Simulation summary

## TeAsCl [P3m1]
PBEsol+D3(BJ) results
shear modulus (Hill average): 25.13 GPa
Young's modulus (Hill average): 62.90 GPa
elastic constant C11: 92.98 GPa
elastic constant C12: 22.76 GPa
elastic constant C13: 25.81 GPa

## CuWO3F2 [P21/m], under 4 GPa
HSE06 results
theoretical band gap: 4.28 eV

## RbMg3CdP3 [Pmm2]
PBEsol results
remark: without LO-TO splitting
highest zone-center phonon: 355 cm-1

## K2CaPbI6 [Fm-3m], in the K2CaPbBr6 lattice
PBEsol results
electron effective mass: 0.34 m_e